First-principles data

alpha-nickel molybdate (+0.8% (001) biaxial strain) was studied in r2SCAN+rVV10, where its volume equals 12 Å³ per atom. Within r2SCAN, the nickel telluride Ni3Te4 (R-3m, #166) (at 5 GPa) is found to have a volume of 19 Å³ per atom. ZrTiFe2Ir2Ga2 (P-4m2) (P-4m2 order with 67% unlike pairs) was studied in PBEsol, where its volume equals 14 Å³ per atom. Pb2HfO4 (I4/mmm) (at 15 GPa) was studied in r2SCAN, where its volume equals 14 Å³ per atom.